{"formula": "cubic Pt-Fe compound Pt3Fe", "sg": "Pm-3m", "case": "at the lattice parameters of Ni3Fe", "experiment": "unstrained Pt3Fe (Cu3Au type, Pm-3m): ordered moment = 3.3 μB (for Fe, atomically ordered, neutron diffraction)", "xc": "LDA", "DOS within ~0.2 eV of EF [states/eV per atom]": 1.236, "largest atomic spin magnetic moment [μ_B]": 2.080}
{"formula": "cubic Ge3N4", "sg": "I-43d", "xc": "PW91", "V/N [Å³ per atom]": 11.9}
{"formula": "Ba2TiSnO6", "sg": "Pmm2", "xc": "HSE06", "theoretical band gap [eV]": 3.12}
{"formula": "hexagonal ordered Ca0.5Ba0.5H2", "sg": "P-6m2", "case": "at the lattice parameters of CaPbH4", "xc": "PBEsol", "theoretical band gap [eV]": 0.17}
{"formula": "cubic Ta-Al compound TaAl", "sg": "Pm-3m", "xc": "PBEsol", "V/N [Å³ per atom]": 16.4}
{"formula": "rhombohedral GaAlNP", "sg": "R3m", "case": "external pressure of 10 GPa", "xc": "PET-OMat-S (machine-learned potential)", "V/N [Å³ per atom]": 14.3}
{"formula": "monoclinic ZrSiC2", "sg": "Cm", "xc": "PBE", "shortest Si–neighbor distance in the first coordination shell [Å]": 1.806, "first-shell Si bond distance (max.) [Å]": 2.028}
{"formula": "GeSb2Se4", "case": "2D sheet, under an in-plane biaxial strain of -0.75%", "xc": "rev-vdW-DF2", "average nearest-neighbor distance [Å]": 2.777, "out-of-plane distance between the outermost atoms [Å]": 10.60, "shortest Sb–neighbor distance in the first coordination shell [Å]": 2.789, "first-shell Sb bond distance (max.) [Å]": 2.993}
{"formula": "tetragonal lanthanum scandium titanium oxide (La2ScTiO6)", "sg": "P4/mmm", "case": "external pressure of 4 GPa", "xc": "PET-OMat-S (machine-learned potential)", "V/N [Å³ per atom]": 12.7}
{"formula": "fluorite-type SnO2", "xc": "PBE", "DOS within ~0.2 eV of EF [states/eV per atom]": 0.030}
{"formula": "hexagonal cesium telluride (Cs2Te)", "sg": "P63/mmc", "xc": "PET-MAD-S 1.6 (machine-learned potential)", "stiffness matrix element C44 [GPa]": 7.43}
{"formula": "tetragonal Li-Ag compound LiAg3", "sg": "I4/mmm", "xc": "PW91", "DOS within ~0.2 eV of EF [states/eV per atom]": 0.279, "average vF [10⁵ m/s]": 11.07}